## a-In–Ga–Zn–O with cation ratio In:Ga:Zn = 1:2:1, O atom (bonded to 2 In, 1 Ga and 1 Zn; 2.96 Å from the defect) at interstitial H (charge -1; as a hydroxyl; nearest metals Ga at 2.3 Å, In at 2.4 Å, Ga at 2.6 Å, Zn at 2.6 Å and In at 2.6 Å)
DFT (r2SCAN) results
remark: such values missed their lab check; a learned potential made the glass; metals trap two of the electrons, and in HSE06 such forms are almost never as stable as charge +1; includes a lasting rearrangement of the glass
oxygen-17 quadrupolar coupling C_Q: 2.35 MHz
EFG asymmetry parameter η: 0.66

## amorphous InGaZnO4 of low density (5.24 g/cm³), O atom (bonded to 2 Ga and 1 Zn; 3.10 Å from the defect) at interstitial H (charge -1; as a hydroxyl; nearest metals Zn at 2.4 Å, Zn at 2.4 Å, Ga at 2.6 Å, In at 2.9 Å and In at 3.5 Å)
HSE06 on r2SCAN geometries results
remark: such values missed their lab check; a learned potential made the glass; it may ionize in a larger cell; metals trap two of the electrons, and in HSE06 such forms are almost never as stable as charge +1
oxygen-17 quadrupolar coupling C_Q: 5.92 MHz

## amorphous indium zinc oxide with an atomic In:Zn ratio of 1:3, O atom (bonded to 2 In and 2 Zn; 3.25 Å from the defect) at an O vacancy holding one H (charge +1; as H on metal; the missing O was bonded to 1 In and 3 Zn; nearest metals Zn at 1.9 Å, Zn at 2.0 Å, In at 2.3 Å, Zn at 2.4 Å and Zn at 3.1 Å)
HSE06 on r2SCAN geometries results
remark: such values missed their lab check; a learned potential made the glass; the sign means little, as η is near 1
oxygen-17 quadrupolar coupling C_Q: -1.51 MHz

## a-In–Ga–Zn–O with cation ratio In:Ga:Zn = 10:1:1, O atom (neighbours In at 2.04 Å (which has 4 O), In at 2.07 Å (5 O), In at 2.15 Å (5 O); 2.58 Å from the defect) at an O vacancy holding one H (charge +1; as H on metal; the missing O was bonded to 3 In; nearest metals In at 2.0 Å, In at 2.3 Å, In at 2.4 Å, In at 3.1 Å and In at 3.6 Å)
HSE06 on r2SCAN geometries results
remark: such values missed their lab check; a learned potential made the glass
oxygen-17 quadrupolar coupling C_Q: 5.54 MHz
EFG asymmetry parameter η: 0.34

## amorphous-phase Ga₂O₃, O atom (bonded to 3 Ga; 2.83 Å from the defect) at interstitial H (charge -1; as H on metal; nearest metals Ga at 1.5 Å, Ga at 2.7 Å, Ga at 2.9 Å, Ga at 3.1 Å and Ga at 3.4 Å)
DFT (r2SCAN) results
remark: such values missed their lab check; a learned potential made the glass; usually not the lowest form at this charge
oxygen-17 quadrupolar coupling C_Q: 5.63 MHz
EFG asymmetry parameter η: 0.33

## a-In–Ga–Zn–O with cation ratio In:Ga:Zn = 1:1:2, O atom (bonded to 1 Ga and 3 Zn; 3.40 Å from the defect) at an O vacancy (charge 0; the missing O was bonded to 2 In and 2 Zn; nearest metals Zn at 1.7 Å, In at 2.2 Å, In at 2.6 Å, Zn at 3.0 Å and Ga at 3.1 Å)
HSE06 on r2SCAN geometries results
remark: such values missed their lab check; a learned potential made the glass
oxygen-17 quadrupolar coupling C_Q: 3.80 MHz

## a-In–Ga–Zn–O with cation ratio In:Ga:Zn = 3:1:1, O atom (bonded to 4 In at 2.12 to 2.25 Å), defect-free, quenched sample 3
DFT (r2SCAN) results
remark: such values missed their lab check; a learned potential made the glass
oxygen-17 quadrupolar coupling C_Q: -1.92 MHz
EFG asymmetry parameter η: 0.65

## amorphous In-Ga-Zn oxide (In:Ga:Zn = 3:2:1), O atom (bonded to 2 In and 1 Ga at 1.91 to 2.11 Å), defect-free, quenched sample 1
LAK on r2SCAN geometries results
remark: such values missed their lab check; a learned potential made the glass
oxygen-17 quadrupolar coupling C_Q: 5.59 MHz

## amorphous In-Ga-Zn oxide (In:Ga:Zn = 5:1:3), O atom (bonded to 1 In and 2 Zn at 1.87 to 2.15 Å), defect-free, quenched sample 2
HSE06 on r2SCAN geometries results
remark: such values missed their lab check; a learned potential made the glass
oxygen-17 quadrupolar coupling C_Q: 2.76 MHz

## amorphous indium gallium oxide with an atomic In:Ga ratio of 1:2, O atom (bonded to 2 In and 1 Ga at 1.87 to 2.15 Å), defect-free, quenched sample 2
HSE06 on r2SCAN geometries results
remark: such values missed their lab check; a learned potential made the glass
oxygen-17 quadrupolar coupling C_Q: 4.41 MHz

## amorphous In-Ga-Zn oxide (In:Ga:Zn = 3:1:2), O atom (bonded to 1 In, 1 Ga and 1 Zn; 2.85 Å from the defect) at an O vacancy holding one H (charge -1; as H on metal; the missing O was bonded to 2 In and 1 Ga; nearest metals Ga at 1.8 Å, In at 2.2 Å, In at 2.4 Å, Ga at 3.4 Å and Zn at 3.5 Å)
HSE06 on r2SCAN geometries results
remark: such values missed their lab check; a learned potential made the glass; it may ionize in a larger cell; metals trap two of the electrons, and in HSE06 such forms are almost never as stable as charge +1
oxygen-17 quadrupolar coupling C_Q: 5.43 MHz

## amorphous indium zinc oxide with an atomic In:Zn ratio of 1:5, O atom (bonded to 1 In and 3 Zn; 3.33 Å from the defect) at interstitial H (charge -1; as a hydroxyl; nearest metals Zn at 2.3 Å, Zn at 2.3 Å, Zn at 2.6 Å, Zn at 2.7 Å and Zn at 2.9 Å)
DFT (r2SCAN) results
remark: such values missed their lab check; a learned potential made the glass; it may ionize in a larger cell; metals trap two of the electrons, and in HSE06 such forms are almost never as stable as charge +1
oxygen-17 quadrupolar coupling C_Q: 2.75 MHz
EFG asymmetry parameter η: 0.51